Calculated properties

the gas-phase reaction Cu(hfac)(vtms) → Cu(vtms) + hfac (hfac: hexafluoroacetylacetonato, vtms: vinyltrimethylsilane) was studied in a collision-limit estimate on r2SCAN-D4//PBE0-D3(BJ) (remark: not checked against measurements), where its upper bound on log10(k∞/s⁻¹) at 200 °C equals -34.2, its upper bound on log10(k∞/s⁻¹) at 300 °C equals -24.4 and its upper bound on log10(k∞/s⁻¹) at 400 °C equals -17.6.

The reaction O-H* + RuCpEt(CO)2 → O-RuEt(CO)2* + CpH (RuCpEt(CO)2 = dicarbonyl(cyclopentadienyl)(ethyl)ruthenium) on SiOCH model surface of methylated a-SiO₂ (2.8 Si-CH₃/nm², 1.4 OH/nm²) (1.45 nm² surface unit cell) was studied in HSE06-D3(BJ)//r2SCAN+rVV10 (remark: r2SCAN+rVV10 missed its lab check on barriers; one patch of a glass that a learned potential made; the slab may have a lower form), where its ΔE‡ (from the adsorbed state) equals 1.37 eV and its transition-state energy relative to the separated reactants equals 0.53 eV.

SiBrI on the Si-terminated C49-TiSi₂(021) surface (a < c < b) was studied in rev-vdW-DF2 (remark: this method missed its lab check), where its formation energy relative to HBr(g), SiH₄(g), HI(g) and H₂(g) equals -2.43 eV.

gaseous GeHI3 (name: triiodogermane) was studied in binary-encounter-Bethe (BEB) theory on Hartree-Fock orbitals with an ωB97M-V threshold (remark: not checked against measurements), where its electron-impact ionisation rate coefficient for Maxwellian electrons at kT = 2 eV equals 8.6e-16 m³/s, its electron-impact ionisation rate coefficient for Maxwellian electrons at kT = 3 eV equals 6.5e-15 m³/s, its electron-impact ionisation rate coefficient for Maxwellian electrons at kT = 5 eV equals 3.8e-14 m³/s and its electron-impact ionisation rate coefficient for Maxwellian electrons at kT = 10 eV equals 1.7e-13 m³/s.

the gas-phase dissociation IrCp(CO)(NMe3) → Ir(CO)(NMe3) + Cp was studied in B2GP-PLYP-D3(BJ)//ωB97X-D3(BJ) (remark: not checked against measurements), where its bond dissociation energy at 0 K equals 3.19 eV.

the surface reaction Mo(NH₂)I(ads) → Mo(HI)(NH)(ads) on Mo/N-terminated β-Mo₂N(001) was studied in harmonic transition-state theory on rev-vdW-DF2 (remark: this method missed its lab check on barriers; a lower path, on which other bonds change too, may exist; the barrier may be too low, as DFT didn't follow the whole path), where its log10 of the reverse rate constant in s⁻¹ at 300 °C equals 5.1.

A full inhibitor layer of N,N-dimethylaniline (bound by PhNMe2 → C8H10N* + ½ H2) on clean W(110) surface (1.48 nm² supercell, coverage of 2.0 molecules/nm²) was studied in r2SCAN+rVV10, where its work function Φ equals 2.73 eV.

Within r2SCAN, B at an interstitial site (Bᵢ) in monoclinic hafnium dioxide (P2₁/c) (N↑ − N↓ equivalent to 1 μB at q = +2 and 0 μB at q = +1, higher-lying local minimum at q = +2) (remark: one charge is never the lowest (negative U); the host also self-traps holes; such energies were too low in their lab check) is found to have a vertical emission energy for radiative hole capture at charge state +1 of 0.96 eV and a vertical optical transition energy for hole ionization at q = +2 of 3.66 eV.